DFT results

crystal	space group	system	functional	volume per atom [Å3/atom]
BBaCuSe3	C2/m	P = 6 GPa	r2SCAN	21.5
W3Co	Pm-3n	-	r2SCAN+rVV10	14.6
Ta2TiC3	P4/nmm	-	r2SCAN	10.8
SnSi3	Cm	-	PBEsol	23.2
Mg3S5SeZn3	P3m1	-	PBEsol	21.4
HgMgTe3Zn	Imm2	-	HSE12s	32.6
ZrCo2Sb2	I4/mmm	-	r2SCAN	17.9
CaSnTe2	C2/m	-	HSE06	32.4